DFT results

Crystal; Method; Remark; Result
Cmcm InVO4(011) on Pnma LaYO3(110); r2SCAN+rVV10 with HSE06 band edges; -; "valence band lineup (InVO4 measured from LaYO3) -1.44 eV; conduction band lineup (InVO4 measured from LaYO3) -3.15 eV"
I4/mmm CaO2(001) on P63mc ZnO(10-10); r2SCAN+rVV10 with HSE06 band edges; -; "valence band lineup (CaO2 measured from ZnO) 0.00476 eV; conduction band lineup (CaO2 measured from ZnO) 2.59 eV"
Fdd2 PtF4(010) on Fm-3m RbF(100); r2SCAN+rVV10 with HSE06 band edges; -; "valence band lineup (PtF4 measured from RbF) -1.34 eV; conduction band lineup (PtF4 measured from RbF) -5.78 eV"
WTeS/HfSSe vdW heterojunction; HSE06 with r2SCAN's spin-orbit shift; -; "computed Eg(HfSSe) 1.41 eV; computed Eg(WTeS) 1.65 eV"
CaO (100)/PtS (101) heterointerface; r2SCAN+rVV10 with HSE06 band edges; -; "valence band lineup (CaO measured from PtS) -1.61 eV; conduction band lineup (CaO measured from PtS) 2.13 eV"
TiSi2 (001) (Fddd) with a LaH2 (111) overlayer; r2SCAN+rVV10; -; "separation work 1.96 J/m²; shortest interfacial contact distance 1.94 Å; work function of LaH2 minus that of TiSi2 -1.25 eV"
film of Pb (111) on Sn-ended Zr2SnC (0001); r2SCAN+rVV10; -; "ideal work of separation (W_sep) 1.49 J/m²; effective work of adhesion min(W_sep, 2γ_metal) 0.931 J/m²; Young contact angle θY 0 degrees; interface spacing 3.06 Å"
RbF (100) with a PrHg (100) overlayer, fit 2; r2SCAN+rVV10; this method failed a lab check: work of separation; separation work 0.643 J/m²